First-principles data

Task: estimate the DFT-r2SCAN result for MgGa (I41/a, tetragonal).
Answer: net spin moment 0.0 μ_B/atom

Task: estimate the r2SCANh result for AgGa(SO4)2 (C2/m, monoclinic).
Answer: net spin moment 0.0 μ_B/atom

Q: What does HSEsol give for Mg8Cd7GeSe8S8 (Cm, monoclinic)?
A: The net spin moment is 0.0 μ_B/atom.

Q: What does DFT-r2SCAN give for Sr3P4 (Fdd2, orthorhombic)?
A: The net spin moment is 0.0 μ_B/atom.

Q: What does r2SCAN+rVV10 give for FeSi-type RuSi (P213, cubic)?
A: The net spin moment is 0.0 μ_B/atom.

Task: estimate the r2SCAN+U result for FeCrTeO6 (P42nm, tetragonal).
Answer: net spin moment 0.2 μ_B/atom

Q: What does DFT-PBEsol give for Nb3Sb (Pm-3n)?
A: The net spin moment is 0.0 μ_B/atom.

Q: What does DFT-r2SCAN give for Y2Co15Ga2 (R-3m)?
A: The net spin moment is 1.3 μ_B/atom.